Simulation summary

[DFT (LDA)] AuGe2SbTe5 (11-20) (P3m1), 4.2 Å thick film (remark: doubtful: it includes the strain energy of another functional's geometry): surface energy σ = 0.4 J m⁻²